DFT results

harmonic transition-state theory on rev-vdW-DF2 predicts that the reaction Al(C2H5)3F* → Al(C2H5)3* + F* on Al-terminated Al3Ta(110) (remark: this method missed its lab check on barriers; only an estimate, as no saddle converged) has a base-10 logarithm of the forward reaction rate constant in s⁻¹ at 200 °C of 3.6, a base-10 logarithm of the forward reaction rate constant in s⁻¹ at 300 °C of 5.3, a base-10 logarithm of the forward reaction rate constant in s⁻¹ at 400 °C of 6.5 and a common logarithm of the rate constant of the back reaction in s⁻¹ per site, at 300 °C and unit coverages of 7.1. harmonic transition-state theory on optB88-vdW//rev-vdW-DF2 predicts that conversion of surface-bound cyclo[C(CC)CHCHCHCHCH] to cyclo[C(CC)CCHCHCHCH] by O adatoms, with OH* as co-product, on Mo(111) (remark: the same calculation in rev-vdW-DF2 missed its lab check on barriers) has a lg(kf/s⁻¹) at 200 °C, site-normalised, unit coverages of 1.3, a lg(kf/s⁻¹) at 300 °C, site-normalised, unit coverages of 3.4, a lg(kf/s⁻¹) at 400 °C, site-normalised, unit coverages of 4.8 and a common logarithm of the rate constant of the back reaction in s⁻¹ per site, at 300 °C and unit coverages of 5.5. harmonic transition-state theory on optB88-vdW//rev-vdW-DF2 predicts that the decomposition of the SiO adsorbate to O and Si adatoms on mixed Al/Rh-terminated RhAl(110) (remark: the same calculation in rev-vdW-DF2 missed its lab check on barriers) has a base-10 logarithm of the forward reaction rate constant in s⁻¹ at 200 °C of 6.0, a base-10 logarithm of the forward reaction rate constant in s⁻¹ at 300 °C of 7.2, a base-10 logarithm of the forward reaction rate constant in s⁻¹ at 400 °C of 8.1, a common logarithm of the rate constant of the back reaction in s⁻¹ per site, at 300 °C and unit coverages of 10.9 and a common logarithm of the reaction probability per molecule striking the surface from the gas at 300 °C of 0.0. harmonic transition-state theory on RPBE//rev-vdW-DF2 predicts that the reaction CH2CO* + O* → CHCO* + OH* on the Ru(10-11) surface has a lg(kf/s⁻¹) at 200 °C, site-normalised, unit coverages of 0.0, a lg(kf/s⁻¹) at 300 °C, site-normalised, unit coverages of 2.4, a lg(kf/s⁻¹) at 400 °C, site-normalised, unit coverages of 4.1 and a common logarithm of the rate constant of the back reaction in s⁻¹ per site, at 300 °C and unit coverages of 5.5. harmonic transition-state theory on RPBE//rev-vdW-DF2 predicts that the reaction Al(CH3)3* → Al(CH3)2* + CH3* on Al/Ni-terminated NiAl(110) precovered with 1.2 acac per nm² (1.64 nm² cell, acac: acetylacetonate) (remark: may be too fast, as any rise to the separated fragments isn't counted; the reactant is unbound in this method, so this means little) has a base-10 logarithm of the forward reaction rate constant in s⁻¹ at 200 °C of 12.6, a base-10 logarithm of the forward reaction rate constant in s⁻¹ at 300 °C of 12.7 and a base-10 logarithm of the forward reaction rate constant in s⁻¹ at 400 °C of 12.8. harmonic transition-state theory on r2SCAN+rVV10//rev-vdW-DF2 predicts that the reaction CH2CH* + O* → C2H2* + OH* on the Ir(111) surface (remark: the same calculation in rev-vdW-DF2 missed its lab check on barriers) has a lg(kf/s⁻¹) at 200 °C, site-normalised, unit coverages of 0.4, a lg(kf/s⁻¹) at 300 °C, site-normalised, unit coverages of 2.7, a lg(kf/s⁻¹) at 400 °C, site-normalised, unit coverages of 4.4 and a common logarithm of the rate constant of the back reaction in s⁻¹ per site, at 300 °C and unit coverages of 0.8. harmonic transition-state theory on optB88-vdW//rev-vdW-DF2 gives SiH3Cl(ads) → SiH3(ads) + Cl(ads) on CoSi2(111) (Si termination, Si precoverage 16.1 nm⁻²) (surface cell area 1.12 nm²) (remark: the same calculation in rev-vdW-DF2 missed its lab check on clean surfaces' barriers) a base-10 logarithm of the forward reaction rate constant in s⁻¹ at 200 °C of 3.1, a base-10 logarithm of the forward reaction rate constant in s⁻¹ at 300 °C of 4.7, a base-10 logarithm of the forward reaction rate constant in s⁻¹ at 400 °C of 5.7, a common logarithm of the rate constant of the back reaction in s⁻¹ per site, at 300 °C and unit coverages of -3.2 and a common logarithm of the reaction probability per molecule striking the surface from the gas at 300 °C of -7.4. harmonic transition-state theory on RPBE//rev-vdW-DF2 gives TiHCl3* + H* → TiCl3* + H2* on Al-terminated Al3Ti(110) (remark: the saddle is only one stage's, and another may be higher; DFT didn't follow the whole path) a lg(kf/s⁻¹) at 200 °C, site-normalised, unit coverages of 5.1, a lg(kf/s⁻¹) at 300 °C, site-normalised, unit coverages of 6.6, a lg(kf/s⁻¹) at 400 °C, site-normalised, unit coverages of 7.6 and a common logarithm of the rate constant of the back reaction in s⁻¹ per site, at 300 °C and unit coverages of 5.5.